First-principles data

Q: What does r²SCAN give for the (10-11) surface of MoP (space group P-6m2) (remark: on the Mo side of (10−11), next to Mo)?
A: The dissociation barrier of adsorbed CH4 (r2SCAN) is 0.78 eV, the r²SCAN barrier height E_b for dissociative chemisorption of gaseous CH4 is 0.616 eV, the r2SCAN dissociative adsorption energy of CH4 (adjacent fragments) is -0.58 eV and the DFT-r2SCAN transition-state energy for bond cleavage in CH4 is 0.62 eV.

Q: What does r²SCAN give for Hf2AgN (space group Cmcm)?
A: The atomic volume is 15.6 Å^3/atom.

Task: estimate the r²SCAN result for half-Heusler TbNiBi.
Answer: ρ 10.56 g/cc and E_hull (compound itself excluded from the hull) -23 meV per atom

Q: What does r²SCAN give for the (001) surface of CaZn3Ga (space group I4mm)?
A: The surface energy is 1.09 J/m².